crystal; symmetry; system; functional; remark; mh* (harmonic average over directions) [m₀]
rock-salt magnesium selenide; Fm-3m, no. 225; -; GLLB-SC; -; 0.436
delafossite AgTaN2; -; -; mBJ; -; 0.427
CdPbO2; P4/nmm, no. 129; -; rev-vdW-DF2; doubtful; 1.135
Sr3HfZr2O9; P4/mmm, no. 123; -1% uniaxial strain along [001]; PBEsol; doubtful; 1.221